Q: What does r²SCAN+U give for CdFeNpO6 [P42nm]?
A: The mean Bader charge on cadmium atoms is 1.41 e, the mean Bader charge on iron atoms is 1.97 e, the mean Bader charge on neptunium atoms is 2.96 e and the mean Bader charge on oxygen atoms is -1.06 e.

Q: What does r2SCAN give for La2IrPdGe4 [Amm2]?
A: The mean Bader charge on lanthanum atoms is 1.57 e, the mean Bader charge on iridium atoms is -1.25 e, the mean Bader charge on palladium atoms is -0.86 e and the mean Bader charge on germanium atoms is -0.26 e.

Q: What does r²SCAN+rVV10 give for ordered Hg0.75Cd0.25S [I-42m]?
A: The mean Bader charge on mercury atoms is 0.59 e, the mean Bader charge on cadmium atoms is 0.93 e and the mean Bader charge on sulfur atoms is -0.68 e.

Task: estimate the r²SCAN+rVV10 result for cesium beryllium hafnium sulfide (Cs2BeHfS4) [Fddd].
Answer: mean Bader charge on cesium atoms 0.83 e, mean Bader charge on beryllium atoms 1.66 e, mean Bader charge on hafnium atoms 2.05 e and mean Bader charge on sulfur atoms -1.34 e

Task: estimate the r2SCAN result for Ag2TeO5 [Cc].
Answer: mean Bader charge on silver atoms 1.02 e, mean Bader charge on tellurium atoms 3.40 e and mean Bader charge on oxygen atoms -1.09 e

Task: estimate the r²SCAN+rVV10 result for C15H10BF2N3O2 [P-1].
Answer: mean Bader charge on carbon atoms 0.12 e, mean Bader charge on hydrogen atoms 0.11 e, mean Bader charge on boron atoms 2.43 e, mean Bader charge on oxygen atoms -0.49 e, mean Bader charge on nitrogen atoms -0.90 e and mean Bader charge on fluorine atoms -0.86 e

Task: estimate the r2SCAN result for magnesium palladium antimonide (MgPd2Sb) [P6_3/mmc].
Answer: mean Bader charge on magnesium atoms 1.60 e, mean Bader charge on palladium atoms -0.80 e and mean Bader charge on antimony atoms 0.00 e

Task: estimate the r2SCAN result for yttrium oxyfluoride [Pnma].
Answer: mean Bader charge on yttrium atoms 2.28 e, mean Bader charge on oxygen atoms -1.43 e and mean Bader charge on fluorine atoms -0.85 e